Simulation summary

- Hf$_{5}$N$_{5}$Zr (C2/m): HSE12 density of states within about 0.4 eV of the Fermi level 0.275 states/eV per atom
- Mo$_{5}$TaTi$_{2}$ (P4$_{2}$/mmc): r²SCAN density of states within about 0.4 eV of the Fermi level 1.001 states/eV per atom
- Ba2LaTi2O7 (I4/mmm), neutral O vacancy (site 3 of 3), 24-atom cell: LDA density of states within about 0.4 eV of the Fermi level 0.398 states/eV per atom
- Zr10Ti2PdIn3 (Pmm2), close pair: r²SCAN+SOC density of states within about 0.4 eV of the Fermi level 1.050 states/eV per atom
- GePd$_{5}$Sn (P4/mmm), neutral palladium-site vacancy (12-fold site), 28-atom cell: r²SCAN density of states within about 0.4 eV of the Fermi level 0.247 states/eV per atom
- As$_{3}$CoIr$_{4}$La$_{2}$ (P$\bar{4}$m2), neutral iridium-site vacancy (site 2 of 3), 30-atom cell: r²SCAN density of states within about 0.4 eV of the Fermi level 0.482 states/eV per atom, spin polarisation near the Fermi level -12.36 %, net spin moment of the cell 7.424 μB, largest spin moment on one atom 2.144 μB
- NiPd$_{6}$Rh (P4/mmm), copper-for-rhodium substitution, 1 in 4: optPBE-vdW density of states within about 0.4 eV of the Fermi level 1.586 states/eV per atom, spin polarisation near the Fermi level -21.97 %, net spin moment of the cell 10.81 μB, largest spin moment on one atom 0.862 μB
- NbMo3 (Fm-3m), Mn substituting for Mo (next to 8 Mo), 4.17% Mn: r²SCAN+rVV10 density of states within about 0.4 eV of the Fermi level 0.525 states/eV per atom
- GaRuSr$_{2}$ (R3m): AM05 density of states within about 0.4 eV of the Fermi level 0.705 states/eV per atom
- Co2Al2Si (P-3m1), Cd substituting for Al, 1 in 12: HSE06 density of states within about 0.4 eV of the Fermi level 0.437 states/eV per atom
- Nb6AlSi2C3 (Cmcm): vdW-DF-C09 (remark: doubtful: the average over energy may be far from the value at the Fermi level itself, and can even change the other way) density of states within about 0.4 eV of the Fermi level 0.404 states/eV per atom
- Ni3Si4 (R-3m): LDA density of states within about 0.4 eV of the Fermi level 0.315 states/eV per atom
- NbSe$_{8}$TaW$_{2}$ (P3m1): OFR2 density of states within about 0.4 eV of the Fermi level 0.379 states/eV per atom
- full-Heusler Ga$_{2}$LiRh: TM density of states within about 0.4 eV of the Fermi level 0.363 states/eV per atom
- AsCoPd$_{5}$ (P4/mmm), neutral interstitial arsenic, 28-atom cell: optPBE-vdW density of states within about 0.4 eV of the Fermi level 0.740 states/eV per atom, spin polarisation near the Fermi level -7.80 %, net spin moment of the cell 1.536 μB, largest spin moment on one atom 2.092 μB
- Al$_{3}$CuLa$_{2}$Zn$_{4}$ (P$\bar{4}$m2), cadmium-for-aluminum substitution (4-fold site), 16.7% Cd: r²SCAN+rVV10 density of states within about 0.4 eV of the Fermi level 0.478 states/eV per atom